DFT results

film of monoclinic MoO₂(010) on ε-GaSe(0001)
functional: r²SCAN+rVV10
shortest distance across: 2.99 Å
interface dipole: -0.151 eV